DFT results

With r2SCAN with a full core hole, we obtain for an O atom (neighbours Zn at 1.88 Å (which has 5 O), Zn at 1.90 Å (4 O), In at 2.05 Å (5 O)) in amorphous In-Zn mixed oxide with a molar In-to-Zn ratio of 2:1 (defect-free quenched configuration #8, spectral broadening 1 eV, measured ZnO peak used as the energy calibration standard) (remark: such values missed their lab check; a learned potential made the glass) an oxygen K-edge XAS onset (0.25 Mb cross-section threshold) of 531.28 eV, a center of gravity of the O K-edge absorption from 528 to 548 eV of 538.64 eV, a location of the 1st of 5 maxima in the O K-edge absorption cross-section of 533.4 eV, an O K-edge absorption peak energy (2nd of 5 peaks) of 536.3 eV, a position of the 3rd of 5 oxygen K-edge X-ray absorption peaks of 540.8 eV and a position of the 4th of 5 absorption peaks at the O K edge of 544.3 eV.

With r2SCAN with half a core hole, we obtain for an O atom (neighbours Zn at 1.87 Å (which has 4 O), Zn at 1.97 Å (4 O), Zn at 2.03 Å (4 O), In at 2.23 Å (5 O); 3.72 Å from the defect) at an O vacancy (charge +2; the missing O was bonded to 1 In and 3 Zn; nearest metals Zn at 2.0 Å, Zn at 2.0 Å, In at 2.4 Å, Zn at 2.5 Å and Zn at 2.9 Å) in amorphous mixed oxide of indium, gallium and zinc in the atomic proportions 1:3:6 (convolved with a 1 eV broadening function, energies calibrated on the observed peak of ZnO) (remark: such values missed their lab check; a learned potential made the glass) an oxygen K-edge XAS onset (0.25 Mb cross-section threshold) of 531.43 eV, a center of gravity of the O K-edge absorption from 528 to 548 eV of 538.87 eV, a location of the 1st of 4 maxima in the O K-edge absorption cross-section of 533.8 eV, an O K-edge absorption peak energy (2nd of 4 peaks) of 535.5 eV, a position of the 3rd of 4 oxygen K-edge X-ray absorption peaks of 538.6 eV and a position of the 4th of 4 absorption peaks at the O K edge of 542.9 eV.

Calculations on an O atom (neighbours Ga at 1.84 Å (which has 4 O), Ga at 1.86 Å (4 O), Zn at 2.01 Å (4 O); 2.18 Å from the defect) at an O vacancy (charge +2; the missing O was bonded to 2 Ga and 1 Zn; nearest metals Ga at 2.0 Å, Ga at 2.3 Å, Ga at 2.6 Å, Zn at 2.7 Å and In at 3.4 Å) in amorphous mixed oxide of indium, gallium and zinc in the atomic proportions 1:4:1 (convolved with a 1 eV broadening function, energies calibrated on the observed peak of ZnO) with LAK with a full core hole on r2SCAN geometries (remark: such values missed their lab check; a learned potential made the glass; includes a lasting rearrangement of the glass) yield an oxygen K-edge XAS onset (0.25 Mb cross-section threshold) of 532.34 eV, a center of gravity of the O K-edge absorption from 528 to 548 eV of 538.76 eV, a location of the 1st of 2 maxima in the O K-edge absorption cross-section of 535.1 eV and an O K-edge absorption peak energy (2nd of 2 peaks) of 538.2 eV.

Calculations on an O atom (neighbours Ga at 1.84 Å (which has 4 O), Ga at 1.88 Å (5 O), Zn at 2.03 Å (4 O)) in amorphous mixed oxide of indium, gallium and zinc in the atomic proportions 1:2:1 (defect-free quenched configuration #5, spectral broadening 1 eV, measured ZnO peak used as the energy calibration standard) with LAK with a full core hole on r2SCAN geometries (remark: such values missed their lab check; a learned potential made the glass) yield an oxygen K-edge XAS onset (0.25 Mb cross-section threshold) of 532.36 eV, a center of gravity of the O K-edge absorption from 528 to 548 eV of 538.41 eV, a location of the 1st of 2 maxima in the O K-edge absorption cross-section of 535.9 eV and an O K-edge absorption peak energy (2nd of 2 peaks) of 544.9 eV.

Calculations on an O atom (neighbours Ga at 1.93 Å (which has 4 O), In at 2.08 Å (5 O), In at 2.23 Å (6 O); 1.95 Å from the defect) at an O vacancy (charge +2; the missing O was bonded to 3 In and 1 Zn; nearest metals In at 2.1 Å, In at 2.4 Å, In at 2.7 Å, Zn at 2.8 Å and Zn at 3.4 Å) in amorphous mixed oxide of indium, gallium and zinc in the atomic proportions 2:1:3 (convolved with a 1 eV broadening function, energies calibrated on the observed peak of ZnO) with LAK with a full core hole on r2SCAN geometries (remark: such values missed their lab check; a learned potential made the glass; includes a lasting rearrangement of the glass) yield an oxygen K-edge XAS onset (0.25 Mb cross-section threshold) of 531.13 eV, a center of gravity of the O K-edge absorption from 528 to 548 eV of 538.42 eV, a location of the 1st of 4 maxima in the O K-edge absorption cross-section of 533.0 eV, an O K-edge absorption peak energy (2nd of 4 peaks) of 538.4 eV, a position of the 3rd of 4 oxygen K-edge X-ray absorption peaks of 542.9 eV and a position of the 4th of 4 absorption peaks at the O K edge of 545.8 eV.

With LAK with a full core hole on r2SCAN geometries, we obtain for an O atom (neighbours In at 2.05 Å (which has 4 O), In at 2.11 Å (6 O), In at 2.28 Å (6 O)) in amorphous mixed oxide of indium, gallium and zinc in the atomic proportions 3:2:1 (defect-free quenched configuration #5, spectral broadening 1 eV, measured ZnO peak used as the energy calibration standard) (remark: such values missed their lab check; a learned potential made the glass) an oxygen K-edge XAS onset (0.25 Mb cross-section threshold) of 531.07 eV, a center of gravity of the O K-edge absorption from 528 to 548 eV of 537.87 eV, a location of the 1st of 3 maxima in the O K-edge absorption cross-section of 532.7 eV, an O K-edge absorption peak energy (2nd of 3 peaks) of 536.7 eV and a position of the 3rd of 3 oxygen K-edge X-ray absorption peaks of 538.4 eV.

Calculations on an O atom (neighbours Ga at 1.81 Å (which has 4 O), Ga at 1.88 Å (4 O), Ga at 1.88 Å (5 O)) in amorphous Ga-Zn oxide (Ga:Zn = 5:1) (defect-free, quenched sample 5, 1 eV broadening, energy scale calibrated to ZnO's measured peak) with r2SCAN with a full core hole (remark: such values missed their lab check; a learned potential made the glass) yield an oxygen K-edge XAS onset (0.25 Mb cross-section threshold) of 533.16 eV, a center of gravity of the O K-edge absorption from 528 to 548 eV of 539.13 eV and an energy position E_max of the only O K-edge XAS maximum of 536.2 eV.

With LAK with a full core hole on r2SCAN geometries, we obtain for an O atom (neighbours Ga at 1.87 Å (which has 4 O), In at 2.09 Å (6 O), In at 2.12 Å (5 O)) in underdense amorphous InGaZnO4 of density 4.75 g/cm³ (defect-free quenched configuration #5, spectral broadening 1 eV, measured ZnO peak used as the energy calibration standard) (remark: such values missed their lab check; a learned potential made the glass) an oxygen K-edge XAS onset (0.25 Mb cross-section threshold) of 531.50 eV, a center of gravity of the O K-edge absorption from 528 to 548 eV of 538.45 eV, a location of the 1st of 3 maxima in the O K-edge absorption cross-section of 533.0 eV, an O K-edge absorption peak energy (2nd of 3 peaks) of 535.8 eV and a position of the 3rd of 3 oxygen K-edge X-ray absorption peaks of 538.1 eV.

Calculations on an O atom (neighbours Ga at 1.92 Å (which has 3 O), In at 2.19 Å (6 O), In at 2.21 Å (5 O), In at 2.42 Å (6 O); 2.7 Å from the defect) at an O vacancy (charge 0; the missing O was bonded to 2 In and 2 Ga; nearest metals Ga at 1.6 Å, Ga at 1.7 Å, In at 2.6 Å, In at 2.8 Å and Ga at 3.4 Å) in amorphous In-Ga mixed oxide with a molar In-to-Ga ratio of 2:1 (convolved with a 1 eV broadening function, energies calibrated on the observed peak of ZnO) with LAK with a full core hole on r2SCAN geometries (remark: such values missed their lab check; a learned potential made the glass; includes a lasting rearrangement of the glass) yield an oxygen K-edge XAS onset (0.25 Mb cross-section threshold) of 531.53 eV, a center of gravity of the O K-edge absorption from 528 to 548 eV of 538.41 eV, a location of the 1st of 4 maxima in the O K-edge absorption cross-section of 533.9 eV, an O K-edge absorption peak energy (2nd of 4 peaks) of 539.2 eV, a position of the 3rd of 4 oxygen K-edge X-ray absorption peaks of 542.3 eV and a position of the 4th of 4 absorption peaks at the O K edge of 546.9 eV.

Calculations on an O atom (neighbours In at 2.17 Å (which has 6 O), In at 2.19 Å (5 O), In at 2.25 Å (5 O), In at 2.41 Å (6 O); 1.79 Å from the defect) at an O vacancy (charge +2; the missing O was bonded to 4 In; nearest metals In at 2.1 Å, In at 2.2 Å, In at 2.3 Å, In at 2.3 Å and In at 3.4 Å) in amorphous In-Zn mixed oxide with a molar In-to-Zn ratio of 5:1 (convolved with a 1 eV broadening function, energies calibrated on the observed peak of ZnO) with r2SCAN with half a core hole (remark: such values missed their lab check; a learned potential made the glass; includes a lasting rearrangement of the glass) yield an oxygen K-edge XAS onset (0.25 Mb cross-section threshold) of 531.13 eV, a center of gravity of the O K-edge absorption from 528 to 548 eV of 537.69 eV, a location of the 1st of 3 maxima in the O K-edge absorption cross-section of 533.2 eV, an O K-edge absorption peak energy (2nd of 3 peaks) of 536.9 eV and a position of the 3rd of 3 oxygen K-edge X-ray absorption peaks of 545.8 eV.

Calculations on the mean spectrum of 64 random O atoms in Ga2O3 in the amorphous phase (defect-free model, absolute energies fixed by the experimental peak of ZnO, 1 eV broadening applied) with r2SCAN with a full core hole (remark: such values missed their lab check; a learned potential made the glass) yield an oxygen K-edge XAS onset (0.25 Mb cross-section threshold) of 532.76 eV, a center of gravity of the O K-edge absorption from 528 to 548 eV of 538.94 eV and an energy position E_max of the only O K-edge XAS maximum of 534.6 eV.

Calculations on the mean spectrum of 8 random O atoms in amorphous mixed oxide of indium, gallium and zinc in the atomic proportions 2:1:1 (defect-free quenched configuration #6, spectral broadening 1 eV, measured ZnO peak used as the energy calibration standard) with r2SCAN with half a core hole (remark: such values missed their lab check; a learned potential made the glass) yield an oxygen K-edge XAS onset (0.25 Mb cross-section threshold) of 531.77 eV, a center of gravity of the O K-edge absorption from 528 to 548 eV of 538.72 eV, a location of the 1st of 2 maxima in the O K-edge absorption cross-section of 534.6 eV and an O K-edge absorption peak energy (2nd of 2 peaks) of 538.5 eV.

With r2SCAN with a full core hole, we obtain for an O atom (neighbours Ga at 1.84 Å (which has 4 O), Ga at 1.90 Å (5 O), Ga at 1.98 Å (6 O)) in amorphous In-Ga mixed oxide with a molar In-to-Ga ratio of 1:5 (defect-free quenched configuration #1, spectral broadening 1 eV, measured ZnO peak used as the energy calibration standard) (remark: such values missed their lab check; a learned potential made the glass) an oxygen K-edge XAS onset (0.25 Mb cross-section threshold) of 532.38 eV, a center of gravity of the O K-edge absorption from 528 to 548 eV of 539.14 eV, a location of the 1st of 3 maxima in the O K-edge absorption cross-section of 535.2 eV, an O K-edge absorption peak energy (2nd of 3 peaks) of 539.6 eV and a position of the 3rd of 3 oxygen K-edge X-ray absorption peaks of 541.7 eV.

With r2SCAN with half a core hole, we obtain for an O atom (neighbours Zn at 1.96 Å (which has 4 O), Zn at 2.08 Å (4 O), Zn at 2.08 Å (4 O), In at 2.09 Å (5 O)) in amorphous In-Zn mixed oxide with a molar In-to-Zn ratio of 1:5 (quench 6, defect-free, rearranged to lower energy, 1 eV broadening, energies calibrated to expt. ZnO peak) (remark: such values missed their lab check; a learned potential made the glass) an oxygen K-edge XAS onset (0.25 Mb cross-section threshold) of 531.39 eV, a center of gravity of the O K-edge absorption from 528 to 548 eV of 538.76 eV, a location of the 1st of 2 maxima in the O K-edge absorption cross-section of 533.0 eV and an O K-edge absorption peak energy (2nd of 2 peaks) of 538.9 eV.

Calculations on an O atom (neighbours Ga at 1.83 Å (which has 4 O), Ga at 1.85 Å (4 O), Zn at 2.14 Å (4 O); 3.19 Å from the defect) at an O vacancy (charge 0; the missing O was bonded to 1 In and 2 Zn; nearest metals Zn at 1.9 Å, Zn at 2.0 Å, Ga at 2.7 Å, In at 2.7 Å and Zn at 3.5 Å) in amorphous mixed oxide of indium, gallium and zinc in the atomic proportions 1:1:2 (convolved with a 1 eV broadening function, energies calibrated on the observed peak of ZnO) with r2SCAN with a full core hole (remark: such values missed their lab check; a learned potential made the glass) yield an oxygen K-edge XAS onset (0.25 Mb cross-section threshold) of 532.17 eV, a center of gravity of the O K-edge absorption from 528 to 548 eV of 538.54 eV, a location of the 1st of 3 maxima in the O K-edge absorption cross-section of 534.6 eV, an O K-edge absorption peak energy (2nd of 3 peaks) of 539.2 eV and a position of the 3rd of 3 oxygen K-edge X-ray absorption peaks of 542.7 eV.

With LAK with a full core hole on r2SCAN geometries, we obtain for an O atom (neighbours Zn at 2.00 Å (which has 4 O), Zn at 2.02 Å (4 O), In at 2.20 Å (6 O), In at 2.50 Å (5 O)) in amorphous In-Ga-Zn oxide (In:Ga:Zn = 5:1:6) (defect-free, quenched sample 6, 1 eV broadening, energy scale calibrated to ZnO's measured peak) (remark: such values missed their lab check; a learned potential made the glass) an oxygen K-edge XAS onset (0.25 Mb cross-section threshold) of 531.51 eV, a center of gravity of the O K-edge absorption from 528 to 548 eV of 537.92 eV, a location of the 1st of 2 maxima in the O K-edge absorption cross-section of 534.3 eV and an O K-edge absorption peak energy (2nd of 2 peaks) of 545.3 eV.

Calculations on an O atom (neighbours Ga at 1.84 Å (which has 5 O), Ga at 1.93 Å (6 O), Zn at 2.05 Å (4 O), Zn at 2.11 Å (4 O)) in amorphous Ga-Zn mixed oxide with a molar Ga-to-Zn ratio of 1:2 (defect-free quenched configuration #5, spectral broadening 1 eV, measured ZnO peak used as the energy calibration standard) with LAK with a full core hole on r2SCAN geometries (remark: such values missed their lab check; a learned potential made the glass) yield an oxygen K-edge XAS onset (0.25 Mb cross-section threshold) of 532.40 eV, a center of gravity of the O K-edge absorption from 528 to 548 eV of 539.34 eV, a location of the 1st of 4 maxima in the O K-edge absorption cross-section of 534.6 eV, an O K-edge absorption peak energy (2nd of 4 peaks) of 539.3 eV, a position of the 3rd of 4 oxygen K-edge X-ray absorption peaks of 542.2 eV and a position of the 4th of 4 absorption peaks at the O K edge of 546.0 eV.

With LAK with a full core hole on r2SCAN geometries, we obtain for an O atom (neighbours Zn at 1.84 Å (which has 4 O), Zn at 1.89 Å (4 O), In at 2.09 Å (6 O)) in amorphous mixed oxide of indium, gallium and zinc in the atomic proportions 3:1:1 (defect-free quenched configuration #5, spectral broadening 1 eV, measured ZnO peak used as the energy calibration standard) (remark: such values missed their lab check; a learned potential made the glass) an oxygen K-edge XAS onset (0.25 Mb cross-section threshold) of 531.74 eV, a center of gravity of the O K-edge absorption from 528 to 548 eV of 538.54 eV, a location of the 1st of 3 maxima in the O K-edge absorption cross-section of 534.1 eV, an O K-edge absorption peak energy (2nd of 3 peaks) of 540.0 eV and a position of the 3rd of 3 oxygen K-edge X-ray absorption peaks of 542.7 eV.

Calculations on an O atom (neighbours Zn at 1.84 Å (which has 4 O), Zn at 1.98 Å (4 O), Zn at 1.99 Å (4 O), Zn at 2.09 Å (4 O)) in amorphous Ga-Zn oxide (Ga:Zn = 1:5) (defect-free, quenched sample 5, 1 eV broadening, energy scale calibrated to ZnO's measured peak) with LAK with a full core hole on r2SCAN geometries (remark: such values missed their lab check; a learned potential made the glass) yield an oxygen K-edge XAS onset (0.25 Mb cross-section threshold) of 531.91 eV, a center of gravity of the O K-edge absorption from 528 to 548 eV of 538.57 eV, a location of the 1st of 3 maxima in the O K-edge absorption cross-section of 535.5 eV, an O K-edge absorption peak energy (2nd of 3 peaks) of 539.2 eV and a position of the 3rd of 3 oxygen K-edge X-ray absorption peaks of 545.3 eV.

With LAK with a full core hole on r2SCAN geometries, we obtain for an O atom (of a hydroxyl; neighbours Zn at 1.97 Å (which has 4 O), Zn at 2.07 Å (4 O), In at 2.27 Å (5 O); H at 0.969 Å; 0.97 Å from the defect) at interstitial H (charge +1; as a hydroxyl; nearest metals Zn at 2.4 Å, Zn at 2.5 Å, Zn at 2.7 Å, In at 2.8 Å and Zn at 3.0 Å) in amorphous In-Zn mixed oxide with a molar In-to-Zn ratio of 1:3 (convolved with a 1 eV broadening function, energies calibrated on the observed peak of ZnO) (remark: such values missed their lab check; a learned potential made the glass) an oxygen K-edge XAS onset (0.25 Mb cross-section threshold) of 533.14 eV, a center of gravity of the O K-edge absorption from 528 to 548 eV of 539.24 eV, a location of the 1st of 2 maxima in the O K-edge absorption cross-section of 535.8 eV and an O K-edge absorption peak energy (2nd of 2 peaks) of 538.5 eV.

With r2SCAN with a full core hole, we obtain for an O atom (neighbours Zn at 1.93 Å (which has 3 O), In at 2.19 Å (6 O), In at 2.20 Å (6 O), In at 2.32 Å (5 O); 2.56 Å from the defect) at an O vacancy (charge +2; the missing O was bonded to 2 In and 2 Zn; nearest metals Zn at 2.4 Å, In at 2.5 Å, Zn at 2.7 Å, In at 2.8 Å and Zn at 2.9 Å) in amorphous In-Zn oxide (In:Zn = 1:1) (1 eV broadening, energy scale calibrated to ZnO's measured peak) (remark: such values missed their lab check; a learned potential made the glass) an oxygen K-edge XAS onset (0.25 Mb cross-section threshold) of 531.42 eV, a center of gravity of the O K-edge absorption from 528 to 548 eV of 538.47 eV, a location of the 1st of 6 maxima in the O K-edge absorption cross-section of 533.0 eV, an O K-edge absorption peak energy (2nd of 6 peaks) of 534.9 eV, a position of the 3rd of 6 oxygen K-edge X-ray absorption peaks of 536.8 eV and a position of the 4th of 6 absorption peaks at the O K edge of 539.0 eV.

With r2SCAN with a full core hole, we obtain for an O atom (neighbours Zn at 1.99 Å (which has 4 O), In at 2.18 Å (4 O), In at 2.24 Å (5 O), In at 2.31 Å (6 O)) in amorphous mixed oxide of indium, gallium and zinc in the atomic proportions 2:1:2 (defect-free quenched configuration #6, spectral broadening 1 eV, measured ZnO peak used as the energy calibration standard) (remark: such values missed their lab check; a learned potential made the glass) an oxygen K-edge XAS onset (0.25 Mb cross-section threshold) of 531.77 eV, a center of gravity of the O K-edge absorption from 528 to 548 eV of 537.99 eV, a location of the 1st of 2 maxima in the O K-edge absorption cross-section of 533.3 eV and an O K-edge absorption peak energy (2nd of 2 peaks) of 536.0 eV.

Calculations on the mean spectrum of 56 random O atoms in amorphous mixed oxide of indium, gallium and zinc in the atomic proportions 10:1:1 (defect-free model, absolute energies fixed by the experimental peak of ZnO, 1 eV broadening applied) with r2SCAN with a full core hole (remark: such values missed their lab check; a learned potential made the glass) yield an oxygen K-edge XAS onset (0.25 Mb cross-section threshold) of 531.45 eV, a center of gravity of the O K-edge absorption from 528 to 548 eV of 538.31 eV, a location of the 1st of 2 maxima in the O K-edge absorption cross-section of 533.4 eV and an O K-edge absorption peak energy (2nd of 2 peaks) of 538.1 eV.

Calculations on the mean spectrum of 64 random O atoms in amorphous In-Ga mixed oxide with a molar In-to-Ga ratio of 1:1 (defect-free model, absolute energies fixed by the experimental peak of ZnO, 1 eV broadening applied) with r2SCAN with a full core hole (remark: such values missed their lab check; a learned potential made the glass) yield an oxygen K-edge XAS onset (0.25 Mb cross-section threshold) of 531.98 eV, a center of gravity of the O K-edge absorption from 528 to 548 eV of 538.54 eV, a location of the 1st of 2 maxima in the O K-edge absorption cross-section of 534.3 eV and an O K-edge absorption peak energy (2nd of 2 peaks) of 538.0 eV.